DFT results

Calculations on the gas-phase ion-pair formation e⁻ + SeH(iPr) → Se(iPr)⁺ + H⁻ + e⁻ with r²SCAN-D4//ωB97X-D3(BJ) (remark: not checked against measurements) yield an Eth (thermochemical, 0 K) of 10.96 eV.

With r²SCAN-D4//ωB97X-D3(BJ), we obtain for the gas-phase dissociative electron attachment e⁻ + n-C3F7OCF=CF2 → n-C3F7 + CF2CFO⁻ (parent molecule: perfluoro(propyl vinyl ether)) (remark: not checked against measurements) an Eth (thermochemical, 0 K) of -0.15 eV.

With B2GP-PLYP-D3(BJ)//ωB97X-D3(BJ), we obtain for the gas-phase ion-pair formation e⁻ + TiCl(NH2)2 → TiCl(NH2)⁺ + NH2⁻ + e⁻ (remark: not checked against measurements) an Eth (thermochemical, 0 K) of 10.53 eV.

Calculations on the gas-phase dissociative electron attachment e⁻ + HfH(NMe2) → Hf(NMe2) + H⁻ with CCSD(T)//ωB97X-D3(BJ) (remark: not checked against measurements; the spin-orbit correction may lower a closed shell slightly too much) yield an Eth (thermochemical, 0 K) of 2.23 eV.

With PBE0-D3(BJ)//ωB97X-D3(BJ), we obtain for the gas-phase dissociative electron attachment e⁻ + Ti(NH2)(NMe2)2 → Ti(NMe2)2⁻ + NH2 (remark: not checked against measurements) an Eth (thermochemical, 0 K) of 3.73 eV.

With r²SCAN-D4//ωB97X-D3(BJ), we obtain for gas-phase dissociative attachment (e + Y(NH2)3 → NH2 + Y(NH2)2⁻) (remark: not checked against measurements) an Eth (thermochemical, 0 K) of 3.41 eV.

Calculations on the gas-phase ion-pair formation e⁻ + SnCl3(OPh) → SnCl3⁻ + OPh⁺ + e⁻ with ωB97M-V//ωB97X-D3(BJ) (remark: not checked against measurements) yield an Eth (thermochemical, 0 K) of 6.80 eV.

Calculations on the gas-phase dissociative electron attachment e⁻ + RuCl2Br2 → RuCl2Br + Br⁻ with PBE0-D3(BJ)//ωB97X-D3(BJ) (remark: not checked against measurements) yield an Eth (thermochemical, 0 K) of -1.29 eV.